Simulation summary

According to r2SCAN+U+rVV10, Cl<sub>6</sub>CrRb<sub>3</sub> [R-3c, #167] (remark: without LO-TO splitting) has a highest phonon wavenumber at q = 0 (without LO–TO splitting) of 313 1/cm.
At the r2SCAN level, Ca2AgSi3 [Fmmm] shows a ħω_max of 60 meV.
According to r2SCAN, Cu<sub>2</sub>MgO<sub>4</sub> [I4<sub>1</sub>/a, #88] has a dω/dP of the highest-frequency phonon of 4.3 cm-1/GPa, a −∂ln ν/∂ln V for the topmost phonon mode of 0.88, a min. Grüneisen γ (modes ≥ 50 cm-1) of 0.36 and a volumetric elastic modulus of 144 GPa.
According to r2SCAN+rVV10, Ba<sub>2</sub>S<sub>4</sub>Si [P2<sub>1</sub>/m, #11] has a shortest Si–S bond length of 2.11 angstrom and a shortest Ba–S bond length of 3.09 angstrom.
According to r2SCAN, N<sub>2</sub>Sr<sub>2</sub>Zn [I4/mmm, #139] has a single-axis rms displacement u<sub>rms</sub> (Sr, 0 K) of 0.041 angstrom, a single-axis rms displacement u<sub>rms</sub> (Zn, 0 K) of 0.044 angstrom and a single-axis rms displacement u<sub>rms</sub> (N, 0 K) of 0.063 angstrom.
According to r2SCAN, HoZn2 [Imma] has a superconducting energy gap in the absence of 4f moments of 0.069 meV, a London penetration depth in the absence of 4f moments of 55 nm, a coherence length ξ neglecting 4f moments of 1100 nm, a phonon-enhanced Sommerfeld coefficient of 5.0 mJ/(K² mol of formula units), a density of states at the Fermi level for both spins of 0.49 per eV per atom and a ħΩ_p of 4.3 eV.
At the r2SCAN + spin-orbit coupling level, hole transport in GePdZr [Pnma, #62] (remark: The undoped crystal's own electrons and holes change the coefficient by 10 μV/K or more up to 10²⁰ per cm³ at 300 K, up to 10²¹ at 600 K and up to 10²¹ at 900 K, and the second set's often at heavier doping and lower temperature too. Those values, of which some even have their sign reversed, hang on the overlap, and on giving electrons and holes the same relaxation time. HSE06 gives these bands no gap) shows a Seebeck coefficient (1e+18 cm⁻³ doping, 600 K) of -21 μV K⁻¹, a Seebeck coefficient (1e+19 cm⁻³ doping, 600 K) of -19 μV K⁻¹, a Seebeck coefficient (1e+20 cm⁻³ doping, 600 K) of -2 μV K⁻¹ and a Seebeck coefficient (1e+21 cm⁻³ doping, 600 K) of 77 μV K⁻¹.
At the r2SCAN level, CaHPO<sub>4</sub>·2H<sub>2</sub>O [Cc, #9] (remark: signs depend on the cell's orientation) shows a second-harmonic generation coefficient d33 of 0.65 pm/V, a second-harmonic generation coefficient d31 of -0.43 pm/V, a second-harmonic generation coefficient d32 of 0.27 pm/V, a second-harmonic generation coefficient d12 of -0.12 pm/V, a second-harmonic generation coefficient d13 of -0.06 pm/V and a second-harmonic generation coefficient d11 of 0.02 pm/V.
According to HSE06 + spin-orbit coupling, hole transport in Cu<sub>3</sub>O<sub>4</sub>P [P-3m1, #164] has a (PF/τ)_max (300 K) of 23 ×10¹⁰ W/(m K² s), a (PF/τ)_max (600 K) of 33 ×10¹⁰ W/(m K² s) and a (PF/τ)_max (900 K) of 33 ×10¹⁰ W/(m K² s).
According to r2SCAN+rVV10, La<sub>2</sub>S<sub>2</sub>Te [P-3m1, #164] (T/K = 600) has a median phonon mean free path for heat conduction of 16 nm, a median group speed of heat-conducting phonon modes of 2.0 km/s and a median τ<sub>ph</sub> (heat carriers) of 7.5 ps.
At the r2SCAN level, As<sub>3</sub>Se<sub>2</sub> [R-3m, #166] shows a resistivity ρ at 300 K of 68.0 micro-ohm cm.
At the r2SCAN level, FeLa<sub>3</sub>S<sub>7</sub>Si [P6<sub>3</sub>, #173] shows a single-axis rms displacement u<sub>rms</sub> (La, 0 K) of 0.037 angstrom, a single-axis rms displacement u<sub>rms</sub> (Fe, 0 K) of 0.061 angstrom, a single-axis rms displacement u<sub>rms</sub> (Si, 0 K) of 0.048 angstrom and a single-axis rms displacement u<sub>rms</sub> (S, 0 K) of 0.053 angstrom.
At the HSE06 + spin-orbit coupling level, conduction electrons in Al<sub>2</sub>O<sub>6</sub>Se [Pnnm, #58] shows a (S²σ/τ)_max at T = 300 K subject to abs(S) ≥ 100 μV/K of 3.3 ×10¹⁰ W/(m K² s).
According to r2SCAN + spin-orbit coupling, holes in SrSc2O4 [Pnma] has a Seebeck coefficient (1e+18 cm⁻³ doping, 900 K) of 806 μV K⁻¹, a Seebeck coefficient (1e+19 cm⁻³ doping, 900 K) of 608 μV K⁻¹, a Seebeck coefficient (1e+20 cm⁻³ doping, 900 K) of 410 μV K⁻¹ and a Seebeck coefficient (1e+21 cm⁻³ doping, 900 K) of 216 μV K⁻¹.
According to HSE06 + spin-orbit coupling, hole transport in Ba<sub>2</sub>LaO<sub>8</sub>TaZn<sub>2</sub> [P4/mmm, #123] has a Seebeck coefficient (1e+18 cm⁻³ doping, 600 K) of 607 μV K⁻¹, a Seebeck coefficient (1e+19 cm⁻³ doping, 600 K) of 409 μV K⁻¹, a Seebeck coefficient (1e+20 cm⁻³ doping, 600 K) of 217 μV K⁻¹ and a Seebeck coefficient (1e+21 cm⁻³ doping, 600 K) of 55 μV K⁻¹.
According to HSE06, struvite-type RbMgAsO<sub>4</sub>·6H<sub>2</sub>O has an ε<sub>∞</sub> of 2.27, a n of 1.51, a refractive index anisotropy (Δn) of 0.002, a normal-incidence reflectance below the band gap of 0.041 and an electronic polarizability of 17.1 Å³ per formula unit.